Calculated properties

am-Al2O3 with a surface OH concentration of 7.2 per nm², Cl atom (bonded to Si; Cl-Si 2.08 Å) of intact adsorbed SiMeCl3, coverage 0.90 per nm² by r²SCAN ΔSCF on r²SCAN+rVV10 geometries (remark: not checked against measurements; one small patch, and a learned potential made the glass; the surface is metastable, as it has a lower form; at best metastable, as a reacted form is lower; a bond of the surface opens) => core-level Cl 2p3/2 binding-energy shift (relative to Cl bonded to Si in gaseous SiMeCl3) -1.73 eV, initial-state part of the Cl 2p3/2 shift (relative to Cl bonded to Si in gaseous SiMeCl3) -0.69 eV, final-state (screening) part of the Cl 2p3/2 shift (relative to Cl bonded to Si in gaseous SiMeCl3) -1.04 eV
bare Mo(110), trimethylgallium adsorbed on a full inhibitor layer of butanethiol (bound by BuSH → C4H9S* + ½ H2; 5.9 per nm²), 1.54 nm² cell by transition-state theory on r²SCAN+rVV10 (remark: not checked against measurements; with estimated vibrations) => log10 of the rate coefficient for molecular desorption in s⁻¹ at 150 °C 12.6
Cu, carbon interstitial migration, path: the lowest for long-range travel by GGA-PBEsol (remark: this method missed its lab check) => lowest principal value of the elastic dipole difference, saddle point minus orientation-averaged ground state (positive = expansive) -4.3 eV, second-largest eigenvalue of the migration dipole tensor P_sad − ⟨P_gs⟩, ground state averaged over its orientations, positive sign for dilation -2.6 eV, highest principal value of the activation elastic dipole tensor (saddle point minus orientation-averaged ground state, positive for expansion) 12.7 eV
gas-phase dissociative ionization e⁻ + Ga(allyl)Me2 → GaMe2⁺ + allyl + 2 e⁻ by B2GP-PLYP-D3(BJ)//ωB97X-D3(BJ) (remark: not checked against measurements) => 0 K thermochemical limit for the reaction 8.46 eV
TiCl4 adsorbed on fluorinated rutile TiO2(110), with 5.2 terminal F and 5.2 bridging F per nm², coverage 0.87 per nm², intact by RPA@PBEsol//r²SCAN+rVV10 (remark: not checked against measurements; depends on the slab's thickness; the surface is metastable, as it has a lower form) => electronic adsorption energy ΔE_ads, exothermic negative -0.29 eV
free-standing ZrO2 slab (parent phase: non-polar orthorhombic Pbcn, orientation: (100), cation layers: 6), indexed on a 5.0 × 5.6 × 5.2 Å cell, in-plane lattice relaxed, with areas as cut, bare by r²SCAN+rVV10 (remark: not checked against measurements; the Pbcn crystal isn't quite a minimum; the film left that phase as it relaxed, and what it became depends on the search) => average net cation charge from Bader analysis in cation layer 1, counted from the termination with the higher vacuum level 2.61 e, average net cation charge from Bader analysis in cation layer 2, counted from the termination with the higher vacuum level 2.66 e, average net cation charge from Bader analysis in cation layer 3, counted from the termination with the higher vacuum level 2.68 e, average net cation charge from Bader analysis in cation layer 4, counted from the termination with the higher vacuum level 2.68 e, average net cation charge from Bader analysis in cation layer 5, counted from the termination with the higher vacuum level 2.67 e, average net cation charge from Bader analysis in cation layer 6, counted from the termination with the higher vacuum level 2.58 e
gas-phase conversion of BF3 to BClF2 via protonolysis by HCl with release of HF by ωB97X-D3(BJ) => length of the newly formed B–Cl bond in the first product 1.74 angstrom, Mayer bond order (MBO) of the newly formed B–Cl bond in the first product 1.30, Hirshfeld charge of B in the first product 0.34 e, interatomic distance R(H-F) of the newly created bond in the second product 0.93 angstrom, MBO(H–F) for the new bond in the second product 0.97
corundum-type Ga2O3, N_O defect, charge -1 by r²SCAN => separation between the nitrogen atom and each of its 2 nearest gallium atoms 1.89 angstrom, k_stretch(N–Ga) for the 2 nearest Ga atoms 12.1 eV/Å², N–Ga distance (3rd to 4th nearest Ga atoms) 1.97 angstrom, spring constant for stretching between nitrogen and the 3rd to 4th closest gallium atoms 7.3 eV/Å²